{"formula": "Zr2TiSnTe8", "sg": "P2/m, no. 10", "case": "+2% uniaxial strain along [100]", "xc": "PBE+D3(BJ)", "maximum first-shell Te–neighbour separation r_max [Å]": 3.047, "mean lateral strain ε_lat [%]": -0.357}
{"formula": "Te3O4", "sg": "Pmmm, no. 47", "xc": "PBE+D3(BJ)", "maximum first-shell Te–neighbour separation r_max [Å]": 2.776}
{"formula": "W2TeMoO12", "sg": "Pmmm, no. 47", "case": "at 1.5 GPa", "xc": "PBEsol", "maximum first-shell Te–neighbour separation r_max [Å]": 1.901, "volumetric change [%]": -0.647}
{"formula": "Ge2STe", "sg": "Pm, no. 6", "case": "-1.6% biaxial strain in the (100) plane", "xc": "PBE", "maximum first-shell Te–neighbour separation r_max [Å]": 3.123, "strain perpendicular to the (100) plane [%]": 1.069}
{"formula": "Sb4SeTe5", "sg": "C2/m", "case": "-0.5% uniaxial strain along [100]", "xc": "LDA", "maximum first-shell Te–neighbour separation r_max [Å]": 3.097, "mean lateral strain ε_lat [%]": 0.134}
{"formula": "Cd6S3Se2Te", "sg": "Cm, no. 8", "case": "+0.8% uniaxial strain along [010]", "xc": "PBEsol", "maximum first-shell Te–neighbour separation r_max [Å]": 2.789, "mean lateral strain ε_lat [%]": -0.289}
{"formula": "TaW3Se5Te3", "sg": "Pm, no. 6", "case": "-0.75% uniaxial strain along [100]", "xc": "PBE+D3(BJ)", "maximum first-shell Te–neighbour separation r_max [Å]": 2.772, "mean lateral strain ε_lat [%]": 0.133}
{"formula": "Cd3TeS2", "sg": "Cmc21", "case": "+1.2% uniaxial strain along [100]", "xc": "r²SCAN", "maximum first-shell Te–neighbour separation r_max [Å]": 2.832, "mean lateral strain ε_lat [%]": -0.434}
{"formula": "Sb4STe5", "sg": "Pm, no. 6", "case": "-3% uniaxial strain along [001]", "xc": "PBE+D3(BJ)", "maximum first-shell Te–neighbour separation r_max [Å]": 3.210}
{"formula": "HfSeTe", "sg": "P2/m", "case": "-1.2% uniaxial strain along [100]", "xc": "PBE+D3(BJ)", "maximum first-shell Te–neighbour separation r_max [Å]": 2.865, "mean lateral strain ε_lat [%]": 0.097}
{"formula": "Rb2MnTe2", "sg": "Ibam, no. 72", "case": "-0.75% biaxial strain in the (001) plane", "xc": "PBEsol", "maximum first-shell Te–neighbour separation r_max [Å]": 2.717, "strain perpendicular to the (001) plane [%]": 0.382}
{"formula": "ZnCd2Hg3S3Te3", "sg": "Cm, no. 8", "case": "+1% biaxial strain in the (001) plane", "xc": "r²SCAN", "maximum first-shell Te–neighbour separation r_max [Å]": 2.832, "strain perpendicular to the (001) plane [%]": -0.788}
{"formula": "Pb2Ge2Se3Te3", "sg": "Cm", "case": "+1.5% uniaxial strain along [010]", "xc": "LDA", "maximum first-shell Te–neighbour separation r_max [Å]": 3.239, "mean lateral strain ε_lat [%]": -0.632}